Computed values

amorphous InGaZnO4 (cooled at 3 K/ps), O atom (bonded to 1 In, 1 Ga and 1 Zn; 3.34 Å from the defect) at interstitial H (charge -1; as H on metal; nearest metals Zn at 1.8 Å, In at 2.0 Å, In at 2.4 Å, Ga at 2.7 Å and Ga at 2.7 Å) | DFT (r2SCAN) (remark: such values missed their lab check; a learned potential made the glass; usually not the lowest form at this charge) | ¹⁷O quadrupole coupling constant (C_Q): 4.66 MHz | asymmetry parameter of the nuclear quadrupole interaction: 0.83